Within ωB97M-V//ωB97X-D3(BJ), the V(NH2)⁻ + NH2 channel of dissociative attachment to V(NH2)2 in the gas phase (remark: not checked against measurements) is found to have a thermochemical threshold energy at 0 K of 3.12 eV.